DFT results

formula; space group; case; theory; remark; result
B1 magnesium oxide; -; Br replacing O (BrO), charge +1, no free-carrier scattering, 1e20 defects/cm³; r2SCAN + T-matrix and Boltzmann transport; this method missed its lab check on dopants that give free carriers; phonon thermal conductivity at room temperature with the defect's mass mismatch but unchanged force constants 44.6 W/(m·K)
PF2 on Al/Ir-terminated IrAl(110); -; -; RPBE//rev-vdW-DF2; the same calculation in rev-vdW-DF2 missed its lab check; formation energy (gas-phase references: HF, PH3, H2) -2.13 eV
O at the Σ11 (332)[1-10] symmetric tilt grain boundary in fcc Cu; -; interstitial, 0.83 solute atoms per nm²; LAK + Landauer transport; "the same calculation in r2SCAN missed its lab check on pure metals' clean boundaries; may not be converged"; "solute-induced increase in specific grain boundary resistance 0.086 fΩ m²; ASR (area-specific resistance) 0.272 fΩ m²; R̄ 23.4 %; conductance per area from the Landauer formula 0.8585 ×10¹⁵ S/m²"
CoSi2; Fm-3m; free-standing 1.84 nm thick (111) film, 18 atomic layers, both faces Si-terminated and cut 0.77 Å above the next Co layer, with 8.2 H atoms/nm² adsorbed in an ordered layer on the top face, 300 K, current along [10-1]; PBEsol on rescaled r2SCAN geometries; not checked against measurements; "ballistic conductance per unit width G/W 16.2 G₀/nm; ballistic electrical conductance divided by cross-section area 0.680 ×10¹⁵ S/m²; ballistic conductance per unit area relative to bulk 0.846; conductivity relative to bulk at the same constant relaxation time 0.659; ballistic conductance ratio G/G_clean (same crystallographic direction) 0.838"
the gas-phase reaction HfI4 + cyclo[OSiH2OSiH2OSiH2] → Hf(OSiH2OSiH2OSiH2I)I3; -; "second reactant: a molecular model of a siloxane ring of three Si; surface modeled: silica"; transition-state theory with Eckart tunneling on ωB97M-V//ωB97X-D3(BJ); not checked against measurements; "common logarithm of the limiting high-pressure reaction probability per collision at 100 °C -13.3; common logarithm of the limiting high-pressure reaction probability per collision at 200 °C -11.6; common logarithm of the limiting high-pressure reaction probability per collision at 300 °C -10.5; common logarithm of the limiting high-pressure reaction probability per collision at 400 °C -9.6"
InGaZnO4 (IGZO); P2/m, no. 10; Re replacing Ga (ReGa), with its cations ordered, in its lowest form at each charge; DFT-r2SCAN; not checked against measurements; "(3+/2+) triple donor level above the valence band 0.43 eV; pressure coefficient of ε(+3/+2) − EV -31 meV/GPa; linear pressure coefficient of E_CBM − ε(+3/+2) 51 meV/GPa"
α-cristobalite SiO2(101) with 2.4 OSiMe3 and 2.4 OH per nm²; -; band of the antisymmetric C-H stretch of CH3 bonded to Si (24 modes per cell), 1.6 nm² cell; rev-vdW-DF2; one of several forms of this termination; mean bond distance of the stretching bonds 1.102 Å
isolated neutral Ar–Ar atom pair; -; lowest electronic state found, classical scattering by the repulsive part of the potential, by centre-of-mass energy; scalar-relativistic Hartree-Fock; the same calculation in r2SCAN missed its lab check on noble gases' repulsion below 80 eV; "cross section for momentum transfer at an energy of 100 eV 3.84 Å²; cross section for momentum transfer at an energy of 300 eV 2.09 Å²; cross section for momentum transfer at an energy of 1000 eV 0.900 Å²; cross section for momentum transfer at an energy of 3000 eV 0.385 Å²"
Bi at the Σ7 (321)[-111] symmetric tilt grain boundary in fcc Au; -; one solute atom per 0.95 nm²; DFT-PBEsol; "only its sign in r2SCAN was checked against measurements; the fracture surfaces are metastable"; Rice-Wang strengthening energy per solute atom (positive = strengthening, negative = embrittling), solute in its most stable site on either fracture surface -1.06 eV
diamond cubic silicon; -; Au-vacancy complex (VSi–AuSi), charge -1, atom: Au with 6 Si at 2.65 to 2.66 Å, part of the defect; r2SCAN ΔSCF; "such values missed their lab check, which had only other elements; the reference defect: the ground state's spin is unsure; one k-point can split like atoms by about 0.3 eV; the frozen core may make Au's shifts too large"; initial-state contribution to the Au 4f core-level shift relative to substitutional Au on the Si site in charge state -1 0.63 eV
surface step CH2* + O* → CH* + OH* on the (110) face of molybdenum; -; -; harmonic transition-state theory on rev-vdW-DF2; this method missed its lab check on barriers; "log10 of the site-normalized forward rate constant in s⁻¹ at unit coverages, 200 °C 1.4; log10 of the site-normalized forward rate constant in s⁻¹ at unit coverages, 300 °C 3.3; log10 of the site-normalized forward rate constant in s⁻¹ at unit coverages, 400 °C 4.7; lg(k_rev/s⁻¹) at 300 °C, site-normalised, unit coverages 7.2"
gaseous LaCl3(NH3); -; name: amminetrichlorolanthanum; PBE0-D3(BJ)//ωB97X-D3(BJ); not checked against measurements; "IE_v 10.20 eV; adiabatic ionization potential 9.58 eV; EA (vertical) 0.48 eV; adiabatic electron affinity (EA_a) 0.74 eV; VDE of the anion 1.26 eV"
atomic Br adsorbed on bare TiN(100); -; coverage 0.86 per nm²; RPBE; the same calculation in r2SCAN+rVV10 missed its lab check; "adsorption energy E_ads (negative = exothermic) -3.11 eV; ΔE_ads relative to ½ Br2(g) -1.99 eV"
amorphous HfO2 with 6.7 OH per nm²; -; "O atom (in C2F3O2; bonded to C, and to Hf of the surface; one of 2 alike) of reacted CF3COOH (split into C2F3O2 (on Hf) and H (on O)), coverage 0.84 per nm²"; r2SCAN ΔSCF on r2SCAN+rVV10 geometries; "its lab check passed, but had no case like this; one small patch, and a learned potential made the glass; other products may be lower"; "O 1s XPS peak position on a binding-energy scale zeroed at the adsorbate-free surface's vacuum level and calibrated with one measured line 536.85 eV; O 1s binding energy shift relative to the substrate peak 2.51 eV; initial-state contribution to the O 1s core-level shift relative to the substrate peak 1.34 eV; final-state term of ΔEB(O 1s) relative to the substrate peak 1.17 eV"
gaseous Ge(OEt)4; -; -; PBE0-D3(BJ); -; "r(Ge-O) between the central atom and the ligand 1.752 Å; IAO atomic charge at the Ge centre 1.63 e; net atomic charge of the central germanium atom by Bader partitioning 2.48 e"
Ir/Ir(111), single adatom at a B-type step with alternating Ir and Al edge atoms; -; -; DFT-PBEsol; "the adatom is metastable, as it's lower once it enters or rearranges the surface; the added element's arrangement is assumed"; ΔE(terrace → step foot) -1.173 eV
Cu at the Ru(0001)/TiN(111) coincidence interface with Ti-terminated TiN; -; most stable site, one solute atom per 1.01 nm², matched at 16:13 surface cells, rotated by 13.9°, TiN strained by 0.3% and 0.3%; DFT-r2SCAN; an idealized interface, with no sites tried inside the TiN; "minimum Cu-Ti distance from the solute 2.44 Å; minimum Cu-Ru distance from the solute 2.55 Å; Q_Bader(Cu solute) -0.20 e; Hirshfeld magnetic moment of the copper solute 0.00 μB; Cu solute Voronoi volume 13.9 Å³"
cerium-doped Hf0.5Zr0.5O2 in the polar Pca2_1 phase, Ce on 6.25% of cation sites; -; stress-free, one quasi-random Hf15Zr15Ce2O64 cell, uniform polarization reversal with oxygen crossing the cation planes, through Pbcm; DFT-PBEsol; not checked against measurements; "polarization reversal barrier 149.3 meV per formula unit; energy of the switched state referenced to the as-built state, dopants staying on the same sites 0.1 meV per formula unit; spontaneous polarization Ps (half the switched charge along c) 68.6 μC/cm2"
HfZrO4 (HZO); P-1, no. 2; Gd replacing Hf (GdHf), an ordered alloy, in the growth that favours it most, with chemical potentials relative to the elements of -7.92 eV for Gd and -9.21 eV for Hf; r2SCAN with HSE06 band edges; "the guest's 4f shell is frozen; not checked against measurements"; "formation energy at the VBM for charge state -1 2.83 eV; ΔHf (EF = E_VBM + Eg/2) 0.14 eV"
C interstitial at the asymmetric 64° (8 -9 1 12)/(3 2 -5 -18) grain boundary in hcp Ru; -; site ranked 66 of 106 from the most stable by a learned potential, 0.8 solute atoms per nm²; DFT-PBEsol; not checked against measurements; energy change on moving the solute from its most stable site in bulk Ru to this site (negative if bound) -0.54 eV
the reaction HCHO* → HCO* + H* on Co/Si-terminated CoSi(100); -; -; harmonic transition-state theory on r2SCAN+rVV10//rev-vdW-DF2; "the same calculation in rev-vdW-DF2 missed its lab check on barriers; the slab's lower magnetic state isn't used"; "log10(kf/s⁻¹) at 200 °C 9.8; log10(kf/s⁻¹) at 300 °C 10.4; log10(kf/s⁻¹) at 400 °C 10.8; lg(k_rev/s⁻¹) at 300 °C, site-normalised, unit coverages 11.0; log10 of the reactive sticking coefficient at 300 °C 0.0"
gas-phase reaction BiH2(OiPr) → BiH2(OH) + propene; -; -; ωB97M(2)//PBE0-D3(BJ); not checked against measurements; ΔH_298K for the reaction 67.8 kJ mol⁻¹
hole-induced peroxide defect (self-trapped holes, net charge +2) in amorphous In-Ga-Zn oxide of atomic ratio In:Ga:Zn = 2:1:3; -; charge +2, as a peroxide ion, with O bonded to Ga at 2.11 Å, In at 2.26 Å, Zn at 2.49 Å, and O bonded to Zn at 2.08 Å, In at 2.24 Å; DFT-r2SCAN; "a learned potential made the glass; the holes would rather be in the valence band"; "O–O bond distance 1.504 Å; highest harmonic frequency from a partial Hessian of the defect atoms only 808 cm^-1; mean Bader charge on those oxygen atoms -0.71 e"
β-Si3N4(0001) with 6.0 OH and 6.0 NH per nm²; -; "C atom (in C8H25HfN4; bonded to 3 H and N; C-N 1.44 Å; one of 6 alike) of reacted Hf(NMe2)4 (turned into C8H25HfN4 (with H from the slab, on O)), coverage 0.67 per nm²"; r2SCAN+rVV10; "the surface is metastable, as it has a lower form; other products may be lower"; "shortest C–H bond length 1.09 Å; longest C–H bond 1.10 Å; z coordinate relative to the highest non-hydrogen atom of the slab without adsorbate 2.9 Å"